Computed values

CuGaW2O8 in C2/c, no. 15 ((100) biaxial strain, ε∥ = +2%, ε⊥ = 0) was studied in DFT-r2SCAN, where its total energy per atom referenced to zero strain equals 9.648 meV/atom and its mean in-plane stress σ∥ (positive = tensile) equals 7.254 GPa.
Ga3Al3N5As in Cm (+1% biaxial strain in the (001) plane) was studied in MACE-MPA-0 (machine-learned potential), where its total energy per atom referenced to zero strain equals 2.002 meV/atom and its mean in-plane stress σ∥ (positive = tensile) equals 2.473 GPa.
Hf2Zr3O10 in I4/mmm, no. 139 (under biaxial strain of -1% in the (001) plane) was studied in MACE-MPA-0 (machine-learned potential), where its total energy per atom referenced to zero strain equals 4.245 meV/atom and its mean in-plane stress σ∥ (positive = tensile) equals -6.164 GPa.
InAl2P3 in P3m1 (+2% uniaxial strain along [1-100]) was studied in DFT-PBE, where its total energy per atom referenced to zero strain equals 2.988 meV/atom and its tension-positive uniaxial stress equals 2.144 GPa.
Within SevenNet-l3i5+D3(BJ) (machine-learned potential), Sn3GeO8 in Immm, no. 71 (under biaxial strain of +1.5% in the (100) plane) is found to have a total energy per atom referenced to zero strain of 4.517 meV/atom and a mean in-plane stress σ∥ (positive = tensile) of 4.013 GPa.
A two-dimensional crystal of WS2 (uniaxial strain εyy = +2%, y in-plane and ⊥ shortest lattice vector) was studied in DFT-PBE, where its total energy per atom referenced to zero strain equals 5.026 meV/atom and its uniaxial stress (tension positive) equals 2.704 N/m.
Within PET-OMAD-S (machine-learned potential), Nb4C3Si in P6_3/mmc, no. 194 (+1.2% [0001]/[1-100] shear strain) is found to have a total energy per atom referenced to zero strain of 0.957 meV/atom and a stress in shear of 2.076 GPa.
SnGeSeTe in R3m, no. 160 (+1.12% [0001]/[1-100] shear strain) was studied in DFT-PBE, where its total energy per atom referenced to zero strain equals 0.272 meV/atom and its stress in shear equals 0.285 GPa.
Within MACE-MPA-0+D3(BJ) (machine-learned potential), Ga2NAs in P3m1, no. 156 (under biaxial strain of -2.4% in the (0001) plane) is found to have a total energy per atom referenced to zero strain of 7.275 meV/atom and a mean in-plane stress σ∥ (positive = tensile) of -2.806 GPa.
KInP2S7 in C2, no. 5 (under biaxial strain of +1.5% in the (010) plane) was studied in MACE-MPA-0 (machine-learned potential), where its total energy per atom referenced to zero strain equals 1.373 meV/atom and its mean in-plane stress σ∥ (positive = tensile) equals 0.543 GPa.
A two-dimensional crystal of ZrS2 (under an in-plane biaxial strain of -1.5%) was studied in DFT-r2SCAN, where its total energy per atom referenced to zero strain equals 5.797 meV/atom and its average in-plane stress (tensile positive) equals -1.565 N/m.
ZrSi2O6 in C222, no. 21 (under biaxial strain of +2.4% in the (001) plane) was studied in DFT-r2SCAN, where its total energy per atom referenced to zero strain equals 6.089 meV/atom and its mean in-plane stress σ∥ (positive = tensile) equals 2.446 GPa.
AgAuF4 in I4/mcm (+1% biaxial strain in the (001) plane) was studied in DFT-PBEsol, where its total energy per atom referenced to zero strain equals 0.204 meV/atom and its mean in-plane stress σ∥ (positive = tensile) equals 0.543 GPa.
CsK3Cl4 in Pm-3m, no. 221 (under biaxial strain of -1.6% in the (001) plane) was studied in DFT-PBE, where its total energy per atom referenced to zero strain equals 2.621 meV/atom and its mean in-plane stress σ∥ (positive = tensile) equals -0.666 GPa.
ZrSe2 in P-3m1 (+2% uniaxial strain along [1-100]) was studied in DFT (LDA), where its total energy per atom referenced to zero strain equals 3.015 meV/atom and its tension-positive uniaxial stress equals 2.122 GPa.
rhombohedral LaAlO3 in R-3c (+2% biaxial strain in the (0001) plane) was studied in DFT-PBE, where its total energy per atom referenced to zero strain equals 10.93 meV/atom and its mean in-plane stress σ∥ (positive = tensile) equals 7.680 GPa.
VFe2Sn in I4/mmm (+1.5% biaxial strain in the (100) plane, other dimensions held) was studied in SevenNet-l3i5 (machine-learned potential) (remark: doubtful), where its total energy per atom referenced to zero strain equals 6.313 meV/atom and its mean in-plane stress σ∥ (positive = tensile) equals 4.898 GPa.
Rb2MnTe2 in Ibam, no. 72 (+3% [001]/[100] shear strain) was studied in MACE-MPA-0 (machine-learned potential), where its total energy per atom referenced to zero strain equals 1.006 meV/atom and its stress in shear equals 0.257 GPa.
Ge5SiN8 in I-4, no. 82 (under biaxial strain of +3% in the (001) plane) was studied in DFT-PBE (remark: doubtful), where its total energy per atom referenced to zero strain equals 17.16 meV/atom.
Na9Ga4 in Cmcm (+2% biaxial strain in the (001) plane) was studied in MACE-MPA-0 (machine-learned potential), where its total energy per atom referenced to zero strain equals 2.572 meV/atom and its mean in-plane stress σ∥ (positive = tensile) equals 0.729 GPa.
Within PET-OMat-S (machine-learned potential), HgZn2Sn3P6 in P-4m2, no. 115 (under biaxial strain of -1.5% in the (001) plane) is found to have a total energy per atom referenced to zero strain of 3.277 meV/atom and a mean in-plane stress σ∥ (positive = tensile) of -1.448 GPa.
Within MACE-MPA-0+D3(BJ) (machine-learned potential), CdZn2S2Se in P3m1, no. 156 (under biaxial strain of +2.4% in the (0001) plane) is found to have a total energy per atom referenced to zero strain of 8.133 meV/atom and a mean in-plane stress σ∥ (positive = tensile) of 2.372 GPa.
Within r2SCAN+D3(BJ), zinc-blende GaN ([111] axis strained uniaxially by +2.25%) is found to have a total energy per atom referenced to zero strain of 6.613 meV/atom and a tension-positive uniaxial stress of 8.494 GPa.
2H-AlN ([0001] axis strained uniaxially by -0.5%) was studied in MEAM (force field), where its total energy per atom referenced to zero strain equals 0.198 meV/atom and its tension-positive uniaxial stress equals -1.196 GPa.
Within DFT-PBEsol, HfSnO4 in Cmmm, no. 65 (under biaxial strain of +2% in the (001) plane) is found to have a total energy per atom referenced to zero strain of 9.766 meV/atom and a mean in-plane stress σ∥ (positive = tensile) of 6.496 GPa.
Cu2InGaO4 in C2/m (+2% uniaxial strain along [001]) was studied in DFT-PBEsol, where its total energy per atom referenced to zero strain equals 2.345 meV/atom and its tension-positive uniaxial stress equals 3.243 GPa.
Ge9Si5 in R3m, no. 160 (under biaxial strain of +1.6% in the (0001) plane) was studied in DFT-PBE, where its total energy per atom referenced to zero strain equals 6.079 meV/atom and its mean in-plane stress σ∥ (positive = tensile) equals 2.606 GPa.
Within Tersoff (force field), Ge7Si9 in Pm, no. 6 (under biaxial strain of -2.4% in the (010) plane) is found to have a total energy per atom referenced to zero strain of 15.20 meV/atom and a mean in-plane stress σ∥ (positive = tensile) of -4.983 GPa.
Within PBE+D3, stannite Cu2ZnSnSe4 (under biaxial strain of -1.5% in the (100) plane) is found to have a total energy per atom referenced to zero strain of 2.144 meV/atom and a mean in-plane stress σ∥ (positive = tensile) of -1.068 GPa.
Within MACE-MPA-0 (machine-learned potential), CoPtNi6Si4 in Pm, no. 6 ([010] axis strained uniaxially by -0.8%) is found to have a total energy per atom referenced to zero strain of 0.459 meV/atom and a tension-positive uniaxial stress of -1.587 GPa.
Pb4Te3Se in Pm-3m, no. 221 ([110] axis strained uniaxially by +2%) was studied in PET-MAD-S 1.6 (machine-learned potential), where its total energy per atom referenced to zero strain equals 1.459 meV/atom and its tension-positive uniaxial stress equals 0.681 GPa.
Within PET-OMat-S (machine-learned potential), Ba2HgCuO4 in P4/mmm, no. 123 (under biaxial strain of +2.4% in the (100) plane) is found to have a total energy per atom referenced to zero strain of 8.016 meV/atom and a mean in-plane stress σ∥ (positive = tensile) of 2.794 GPa.